HSE gives a nearest-neighbor Mg_Hf–V_O pair in HZO (Pc) (polar orthorhombic phase, Hf and Zr in alternate (001) planes, charge +1, spin 1/2, on the O site with 2 Hf and 1 Zr at a mean 2.11 Å, about C1 symmetry, nucleus: Zr with 7 O at 2.10 to 2.22 Å, 2.15 Å from the atom with the most spin) (remark: this charge is never the stable one) a quadrupole interaction constant eQV_zz/h for zirconium-91 of 13.9 MHz, an asymmetry of the EFG tensor of 0.28, a ∫(ρ↑ − ρ↓) dV over the atom's Voronoi cell of -0.012 electrons, an atomic s spin population ρ_s (PAW sphere) of -0.003 electrons, a p-projected spin magnetization within the atom's PAW sphere of -0.001 electrons and an integrated d spin density inside the atomic PAW sphere of -0.010 electrons.
HSE gives a vanadium-for-zirconium substitution in baddeleyite (zirconia) (charge -1, spin 1, about C1 symmetry, nucleus: Zr with 7 O at 2.08 to 2.27 Å, 3.42 Å from the atom with the most spin) (remark: not checked against measurements) a quadrupole interaction constant eQV_zz/h for zirconium-91 of -17.8 MHz and an asymmetry of the EFG tensor of 0.19.